Simulation summary

When a surface Hf atom (bonded to 5 O and N, and to O of the adsorbate; 1.2 Å below the adsorbate-free surface's top heavy atom) beside intact adsorbed acetylacetone (enol) on aminated monoclinic HfO2(001), with 3.8 bridging NH2 and 3.8 bridging OH per nm² (coverage 0.95 per nm²) is calculated with r2SCAN+rVV10 (remark: the surface is metastable, as it has a lower form; at best metastable, as a reacted form is lower), the minimum bond distance r_min(Hf–O) is 1.99 angstrom, the d_max(Hf–O) is 2.24 angstrom, the d_Hf-N is 2.22 angstrom and the Hf–O(ads) bond length is 2.47 angstrom.